The reaction MoF6 → MoF5* + F* on bare Ir(111) (1.02 nm² cell) was studied in r2SCAN+rVV10 (remark: this method missed its lab check on barriers; a higher saddle may lie on the way; the saddle may be that of another motion), where its ΔE‡ relative to the separated reactants equals -0.79 eV.
Within optB88-vdW//r2SCAN+rVV10, the reaction Ru(chd)(CO)3 → Ru(chd)(CO)2* + CO* (Ru(chd)(CO)3 = tricarbonyl(1,3-cyclohexadiene)ruthenium) at a full inhibitor layer of 3-hexyne (bound by hexyne → C6H9* + ½ H2; 2.7 per nm²) on bare Cu(111) (1.48 nm² cell) (remark: not checked against measurements) is found to have a ΔE‡ relative to the separated reactants of 0.84 eV, a transition-state energy relative to the adsorbed state of 1.50 eV, a transition-state energy difference between the inhibited and uninhibited surfaces (inhibited − uninhibited, each at its best site) of 1.33 eV and a reaction energy from the separated reactants to the adsorbed products of 0.09 eV.